Calculated properties

| Crystal | Symmetry | Case | Method | Remark | Result |
|---|---|---|---|---|---|
| N diffusing along the (10-11)[1-210] STGB of hcp Ti | - | - | r2SCAN | this method missed its lab check | segregation energy relative to the most stable site in bulk Ti (negative = favourable) -0.06 eV |
| gas-phase ion-pair formation e⁻ + Htriaz → (CH3)2CHNN⁻ (as loosely held pieces) + NHiPr⁺ (rearranged) + e⁻ | - | parent molecule: 1,3-diisopropyltriazene | CCSD(T)//ωB97X-D3(BJ) | not checked against measurements | thermochemical reaction threshold ΔE(0 K) 6.09 eV |
| C2H6(ads) on Ir(100) | - | - | r2SCAN+rVV10//rev-vdW-DF2 | the same calculation in rev-vdW-DF2 missed its lab check on binding energies | adsorption free energy in the harmonic approximation at 200 °C and 10 Pa 0.55 eV; adsorption free energy in the harmonic approximation at 300 °C and 10 Pa 0.75 eV; adsorption free energy in the harmonic approximation at 400 °C and 10 Pa 0.94 eV |
| CuAu | P4/mmm, #123 | cleavage along the (100) plane, L10 structure, cut between atomic planes 2.01 Å apart, with Cu and Au outermost on both sides | r2SCAN | - | cohesive stress at a rigid separation of 0.15 Å 10.3 GPa; cohesive stress at a rigid separation of 0.3 Å 15.9 GPa; cohesive stress at a rigid separation of 0.45 Å 18.0 GPa; cohesive stress at a rigid separation of 0.53 Å 18.3 GPa; cohesive stress at a rigid separation of 0.6 Å 18.1 GPa; cohesive stress at a rigid separation of 0.8 Å 16.4 GPa |
| amorphous 1:1:4 indium-gallium-zinc oxide | - | O atom (bonded to 1 In and 2 Zn; 3.07 Å from the defect) at an O vacancy (charge +2; the missing O was bonded to 1 In, 1 Ga and 2 Zn; nearest metals Zn at 2.6 Å, In at 2.6 Å, Ga at 2.7 Å, Zn at 2.8 Å and Ga at 3.2 Å) | HSE06 on r2SCAN geometries | such values missed their lab check; a learned potential made the glass | electric quadrupole coupling constant C_Q of the O-17 nucleus 5.79 MHz |
| non-crystalline In-Ga oxide of metal composition In:Ga = 1:5 | - | O atom (bonded to 1 In and 2 Ga at 1.82 to 2.15 Å), defect-free, quenched sample 4 | HSE06 on r2SCAN geometries | such values missed their lab check; a learned potential made the glass | electric quadrupole coupling constant C_Q of the O-17 nucleus 6.34 MHz |
| EtSH adsorbed on bare WC(0001), ending in W | - | coverage 1.14 per nm², intact | r2SCAN+rVV10 | this method missed its lab check; at best metastable, as a reacted form is lower in r2SCAN+rVV10 | adsorption energy E_ads (negative = exothermic) -1.90 eV |
| reaction Hf(MeCp)(CH3)* → Hf(MeCp)* + CH3* on Si-terminated HfSi(210) (axes b < c < a) | - | - | harmonic transition-state theory on RPBE//rev-vdW-DF2 | - | 200 °C forward rate constant, log10(k/s⁻¹) -1.4; 300 °C forward rate constant, log10(k/s⁻¹) 1.2; 400 °C forward rate constant, log10(k/s⁻¹) 3.0; log10 of the site-normalized backward rate constant in s⁻¹ at unit coverages, 300 °C 10.3 |
| wurtzite aluminium nitride | - | Zn replacing Al next to Zr replacing Al (ZnAl–ZrAl), charge +1, spin 1/2, about Cs symmetry, nucleus: N with 3 Al at 1.90 Å and 1 Zn at 2.18 Å, with the most spin | r2SCAN on HSE06 geometries | - | e²Qq/h (¹⁴N) 4.77 MHz; net unpaired spin inside the atomic Voronoi polyhedron 0.523 electrons |
| Ta5N6 | P6_3/mcm, #193 | O interstitial migration, at the highest saddle for diffusion along [001], O next to 1 N and 2 Ta | r2SCAN | the real crystal is probably full of vacancies, unlike this ideal one; rough, from a coarse k-mesh | defect relaxation volume 10.6 Å3 |
| gallium mononitride (GaN) | P6_3mc, #186 | (10-10) cleavage through a layer of substitutional Y on Ga sites, wurtzite structure, 1.51 Y per nm² or 1 per 4 primitive cells of the plane, neutral cell, cut between atomic planes 1.84 Å apart, with Ga and N outermost on both sides | r2SCAN | on a k-mesh that may miss the band edges | theoretical band gap at a rigid opening of 0.25 Å 2.14 eV; theoretical band gap at a rigid opening of 0.45 Å 1.94 eV; theoretical band gap at a rigid opening of 0.65 Å 1.72 eV; theoretical band gap at a rigid opening of 0.9 Å 1.46 eV; theoretical band gap at a rigid opening of 1.4 Å 1.04 eV; theoretical band gap at a rigid opening of 2.2 Å 0.72 eV |
| amorphous 2:3:1 indium-gallium-zinc oxide | - | O atom (of a hydroxyl; neighbours Ga at 2.05 Å (which has 6 O), Ga at 2.12 Å (5 O), In at 2.25 Å (5 O); H at 0.972 Å; 0.97 Å from the defect) at an O vacancy holding two H (charge +2; as one H on metal and a hydroxyl; the missing O was bonded to 2 In and 2 Ga; nearest metals Ga at 1.9 Å, Ga at 2.4 Å, In at 2.5 Å, In at 3.0 Å and In at 3.4 Å) | LAK ΔSCF on r2SCAN geometries | a learned potential made the glass; without the cell's charged background, about 0.2 eV higher per unit of positive charge | O 1s XPS binding energy shift vs. the mean over O atoms in the defect-free film 1.59 eV |